Simulation summary

Q: What does HSE give for Ge2Si2C (R3m) (+2.4% biaxial strain in the (0001) plane)?
A: The calculated energy gap is 0.00 eV.

Q: What does vdW-DF2 give for Sr2AuO2Cl (R-3m) (remark: without LO-TO splitting)?
A: The highest phonon wavenumber at q = 0 (without LO–TO splitting) is 523 cm⁻¹.